[r2SCAN on HSE06 geometries] monoclinic zirconium oxide, Hf_Zr-Ta_Zr associate, charge 0, spin 1/2, about C1 symmetry, nucleus: Zr with 7 O at 2.05 to 2.29 Å, 3.44 Å from the atom with the most spin (remark: hardly checked against measurements for such a metal; the isotropic part lacks core polarization; in a test radical the isotropic part was over 25% off the all-electron value): anisotropic component (A∥ − A_iso)/2 of the ⁹¹Zr hyperfine tensor = 0.68 MHz